DFT results

Q: What does r2SCAN + Landauer transport give for F at the Σ5 (210)[001] symmetric tilt grain boundary in fcc Rh (interstitial, 6.19 solute atoms per nm²) (remark: this method missed its lab check on pure metals' clean boundaries; the solute changed the boundary's structure; may not be converged)?
A: The specific resistance added to the clean boundary's is 0.194 fΩ m², the specific resistance is 0.503 fΩ m², the mean electron reflection probability is 54.2 % and the Landauer conductance per area is 1.079 ×10¹⁵ S/m².

Q: What does LAK + Landauer transport give for Si at the (11-21)[1-100] symmetric tilt grain boundary in hcp Ru (substituting for Ru, 4.77 solute atoms per nm²) (remark: the same calculation in r2SCAN missed its lab check on pure metals' clean boundaries; the solute changed the boundary's structure; may not be converged)?
A: The specific resistance added to the clean boundary's is 0.3 fΩ m², the specific resistance is 0.698 fΩ m², the mean electron reflection probability is 52.4 % and the Landauer conductance per area is 0.7505 ×10¹⁵ S/m².

Task: estimate the PBEsol + Landauer transport result for the Σ5 (210)[001] symmetric tilt GB in CsCl-type RuAl with S on Al sites (solute coverage of 0.84 nm⁻²) (remark: the same calculation in r2SCAN missed its lab check on pure metals' clean boundaries; may not be converged).
Answer: specific resistance added to the clean boundary's 0.23 fΩ m², specific resistance 1.93 fΩ m², mean electron reflection probability 72.1 % and Landauer conductance per area 0.3735 ×10¹⁵ S/m²

Task: estimate the PBEsol + Landauer transport result for Cl segregated to the Σ11 (113)[1-10] symmetric tilt GB in face-centred cubic Cu (on Cu sites, solute coverage 1.18 atoms/nm²) (remark: the same calculation in r2SCAN missed its lab check on pure metals' clean boundaries; may not be converged).
Answer: specific resistance added to the clean boundary's 0.17 fΩ m², specific resistance 0.235 fΩ m², mean electron reflection probability 21.1 % and Landauer conductance per area 0.8974 ×10¹⁵ S/m²

Q: What does LAK + Landauer transport give for Si substituting for Ni at the Σ7 (321)[-111] symmetric tilt grain boundary in CsCl-type NiAl (1.09 solute atoms per nm²) (remark: the same calculation in r2SCAN missed its lab check on pure metals' clean boundaries; may not be converged)?
A: The specific resistance added to the clean boundary's is 0.14 fΩ m², the specific resistance is 0.931 fΩ m², the mean electron reflection probability is 49.3 % and the Landauer conductance per area is 0.5292 ×10¹⁵ S/m².

Q: What does LAK + Landauer transport give for B at the symmetric Σ5 (310)[001] tilt GB in Mo (bcc) (interstitial site, solute coverage 6.37 atoms/nm²) (remark: the same calculation in r2SCAN missed its lab check on pure metals' clean boundaries; the solute changed the boundary's structure)?
A: The specific resistance added to the clean boundary's is 0.92 fΩ m², the specific resistance is 1.62 fΩ m², the mean electron reflection probability is 65.8 % and the Landauer conductance per area is 0.4053 ×10¹⁵ S/m².

Task: estimate the r2SCAN + Landauer transport result for F segregated to the Σ11 (113)[1-10] symmetric tilt GB in face-centred cubic Ir (on Ir sites, solute coverage 8.16 atoms/nm²) (remark: this method missed its lab check on pure metals' clean boundaries; the solute changed the boundary's structure; may not be converged).
Answer: specific resistance added to the clean boundary's 0.592 fΩ m², specific resistance 0.878 fΩ m², mean electron reflection probability 64.1 % and Landauer conductance per area 0.7305 ×10¹⁵ S/m²

Q: What does r2SCAN + Landauer transport give for nickel at a Σ7 (321)[-111] symmetrical tilt grain boundary in body-centered cubic tungsten (on W sites, solute coverage 1.06 atoms/nm²) (remark: this method missed its lab check on pure metals' clean boundaries; may not be converged)?
A: The specific resistance added to the clean boundary's is 0.13 fΩ m², the specific resistance is 1.30 fΩ m², the mean electron reflection probability is 52.0 % and the Landauer conductance per area is 0.3989 ×10¹⁵ S/m².

Task: estimate the PBEsol + Landauer transport result for Cl occupying Si sites at a symmetric tilt boundary in C11b MoSi2 (boundary plane (112), tilt axis [1-10]) (solute coverage of 1.22 nm⁻²) (remark: the same calculation in r2SCAN missed its lab check on pure metals' clean boundaries; may not be converged; sensitive to the cell, as the crystal has few channels).
Answer: specific resistance added to the clean boundary's 2.3 fΩ m², specific resistance 16.0 fΩ m², mean electron reflection probability 69.7 % and Landauer conductance per area 0.04365 ×10¹⁵ S/m²